At the PBEsol on HSE06 geometries level, Ni on Al's site in wurtzite AlN (P63mc) (charge +1, spin 1, about C3v symmetry, nucleus: Ni with 4 N at 1.89 to 1.93 Å, part of the defect and with the most spin) (remark: transition-metal guests' couplings missed their lab check; may be spin-contaminated; much of the isotropic part may be the PAW potential's error; the orbital term is left out, and may be large) shows a ⁶¹Ni isotropic hyperfine coupling constant a_iso of 34.9 MHz.
At the DFT (r2SCAN) level, a C substitutional on Al complexed with a La substitutional on Al in α-Al2O3 (R-3c) (charge -1, C1 symmetry, local vibrational mode: the highest of 2) (remark: its lab check passed, but had no case like this) shows a harmonic vibrational frequency shift on substituting ¹³C for the defect's ¹²C of -24.1 cm⁻¹.
At the PBEsol ΔSCF on r²SCAN+rVV10 geometries level, a surface Ga atom (bonded to 3 O, and to N of the adsorbate; level with the adsorbate-free surface's top heavy atom) beside intact adsorbed SiMe3(NMe2) on bare β-Ga2O3(010) (coverage 0.73 per nm²) (remark: its lab check passed, but had no case like this; the surface is metastable, as it has a lower form) shows a ΔBE(Ga 2p3/2) vs. the substrate peak of -0.13 eV.
According to HSE06 on r²SCAN geometries, a Zn atom (bonded to 4 O at 1.89 to 2.04 Å) in amorphous In-Zn oxide (In:Zn = 1:1) (defect-free, quenched sample 7) (remark: such values missed their lab check; a learned potential made the glass) has a C_Q(⁶⁷Zn) of 19.6 MHz.
According to DFT-PBEsol, an atomic N adsorbate on the (111)-oriented surface of Co (Fm-3m) (unreconstructed, B step (close-packed, triangular microfacet), vicinal (332), terrace width 11.3 Å, 1 N per 7.3 Å of step, N at the step bonded to 1 terrace, 1 step-edge and 2 step-foot Co) has a μ(N) of 0.1 Bohr magnetons.
At the r²SCAN+rVV10 level, the reaction C2H5* + H* → C2H6(g) (recombinative desorption) at two bonded surface atoms (Ga-C2H5 and As-H) on otherwise clean GaAs(111)A (2×2) (1.66 nm² supercell) shows a TS distance between the C and H atoms that become bonded of 1.65 Å, a R(Ga-C) in the transition-state geometry, bond broken of 2.16 Å, a R(As-H) in the transition-state geometry, bond broken of 1.77 Å and a lower bound on ν‡ (imaginary mode, absolute value) of 967 cm⁻¹.
At the optB88-vdW//rev-vdW-DF2 level, SiH2I adsorbed on Si-terminated PtSi(011) (axes b < a < c) carrying 5.1 preadsorbed F per nm² (supercell area of 1.58 nm²) (remark: the same calculation in rev-vdW-DF2 missed its lab check on clean surfaces) shows a formation energy (gas-phase references: SiH4, HI, H2) of -1.21 eV and an adsorption energy relative to that on the clean surface (positive = destabilized) of 0.61 eV.
According to r²SCAN+rVV10, the band of the O-H stretch of weakly hydrogen-bonded OH bonded to Si (the lower in wavenumber of 2 such; one mode per cell) at the reacting site before the step O-HfI3* + NH3 → O-HfI2(NH2)* + HI (earlier: HfI4 binds at O-H and loses I as HI) on Q³ α-cristobalite SiO2(101) surface (4.9 SiOH nm⁻²) (1.6 nm² surface cell) (remark: such values missed their lab check in r2SCAN+rVV10) has a harmonic frequency of 3617 cm⁻¹ and a harmonic frequency ω of the deuterated analog (D for H) of 2635 cm⁻¹.
At the rev-vdW-DF2 level, the reaction CHNH* → CNH* + H* on Al-terminated D023-ZrAl3(110) (remark: a much lower path may exist) shows a C-H bond length in the transition state (breaking bond) of 1.69 Å, a magnitude of the TS imaginary frequency with the slab atoms held fixed of 800 cm⁻¹, a q_ads(TS), net Bader charge of -2.10 e and a zero-point energy correction to the forward activation energy of -0.19 eV.
At the RPBE//r²SCAN+rVV10 level, the etch step *Hf + *OH + HF(g) + H2O(g) → *Hf-F + H2O(g) + H2O(g) (HF turning OH into H2O, with H2O as the proton's relay) on aminated monoclinic HfO2(001) with bridging NH2 at 3.8 per nm² and bridging OH at 3.8 per nm² (1.06 nm² supercell) (remark: not checked against measurements; a barrierless path may exist; a higher saddle may lie on the way; other bonds change too; the path doesn't form the gaseous product; the surface is metastable, as it has a lower form) shows an overall activation energy with desorption included, taken as the largest climb from any state to a later one of 0.40 eV.
According to DFT (r2SCAN), one bromine atom introduced into the amorphous TiSi structure (averaged over the simulated samples) (remark: not checked against measurements; a site's energy may be too low, if the glass itself settled; a most stable site has a host atom moved to another place, and a lower one may have been missed; a learned potential made the glass) has a zero-point shift in the most-stable-site solution energy relative to Br2(g) of 0.02 eV.
According to LAK on r²SCAN geometries, a Zn atom (with a share of the trapped electrons; neighbours O at 1.98, 2.00 and 2.01 Å; nearest metal In at 2.58 Å; 1.82 Å from the defect) at an O vacancy (charge 0; the missing O was bonded to 2 In and 2 Zn; nearest metals In at 1.8 Å, Zn at 1.8 Å, Zn at 2.5 Å, In at 2.7 Å and Zn at 3.1 Å) in non-crystalline In-Zn oxide of metal composition In:Zn = 1:2 (remark: such values missed their lab check; a learned potential made the glass) has a C_Q(⁶⁷Zn) of -11.9 MHz and a ηQ of 0.88.
According to r²SCAN molecular dynamics, the recoil ejection of N from the surface of GaN(0001) surface with F at three-quarter coverage with respect to the top Ga layer (single trajectory, N bonded to 4 Ga atoms of the slab and 2.34 Å lower than the highest atom, given 11.44 eV of kinetic energy along the outward normal, 1.05 nm² supercell, T = 0 K) has a magnetization integrated over the atomic spheres of the N at 4.37 fs of 0.00 Bohr magnetons, a magnetization integrated over the atomic spheres of the N at 9.12 fs of 0.00 Bohr magnetons, a magnetization integrated over the atomic spheres of the N at 13.68 fs of 0.11 Bohr magnetons, a magnetization integrated over the atomic spheres of the N at 20.43 fs of 0.99 Bohr magnetons, a magnetization integrated over the atomic spheres of the N at 29.15 fs of 1.40 Bohr magnetons and a magnetization integrated over the atomic spheres of the N at 40.68 fs of 1.71 Bohr magnetons.
According to DFT (r2SCAN), an Er substitutional on Al in Ga7AlAs8 (gallium aluminum arsenide) (F-43m) (atomically ordered alloy) has a QTAIM charge of the Er atom with the defect in the 0 charge state of 1.70 e.
According to DFT (r2SCAN), an O atom (bonded to 4 Zn; 3.02 Å from the defect) at interstitial H (charge -1; as a hydroxyl; nearest metals Zn at 2.3 Å, Zn at 2.4 Å, Zn at 2.7 Å, In at 2.7 Å and In at 3.0 Å) in non-crystalline In-Zn oxide of metal composition In:Zn = 2:1 (remark: not checked against measurements; a learned potential made the glass; it may ionize in a larger cell; metals trap two of the electrons, and in HSE06 such forms are almost never as stable as charge +1; without the cell's charged background, about 0.2 eV higher per unit of positive charge; with the core hole its sign may differ) has an O 1s binding energy shift in the initial-state approximation, relative to the O mean in the pristine film of 0.07 eV and an initial-state chemical shift of the O 1s XPS binding energy from the same atom's defect-free value of 0.18 eV.
At the rev-vdW-DF2 level, OH on Ru/Si-terminated RuSi(110) (CsCl type) with 12.3 Si/nm² precoverage (supercell area of 0.97 nm²) shows a shortest O–Si bond length between adsorbate and surface of 1.85 Å and an O-H bond length of the adsorbed species of 0.98 Å.